PBEsol gives Mg6SSe5 in P31m a hole mass (harmonic mean over directions) of 0.571 m_e, a shear modulus (Hill average) of 15.00 GPa, a Young's modulus (Hill average) of 40.89 GPa, an elastic constant C11 of 71.69 GPa, an elastic constant C12 of 42.60 GPa and an elastic constant C13 of 37.07 GPa.